Calculated properties

| Formula | Space group | Case | Method | Result |
|---|---|---|---|---|
| Zn3Zr3N | No. 227 | tantalum atom occupying a zirconium lattice site, on 1 of 12 sublattice sites | PBEsol | density of states within about 0.4 eV of the Fermi level 0.640 states/eV per atom |
| PbSrGe | No. 62 | - | HSE06 | calculated band gap 0.00 eV |